ordered ZnSe0.25S0.75 [P-43m, no. 215], titanium-for-zinc substitution, ordered phase of the alloy
functional: r²SCAN
Q_Bader(Ti), q = +2: 1.83 e
Q_Bader(Ti), q = +1: 1.68 e
Q_Bader(Ti), q = 0: 1.40 e

ordered In0.25Al0.75As [P-43m, no. 215], titanium-for-aluminum substitution, ordered phase of the alloy
functional: r²SCAN
Q_Bader(Ti), q = +1: 1.58 e
Q_Bader(Ti), q = 0: 1.47 e
Q_Bader(Ti), q = -1: 1.27 e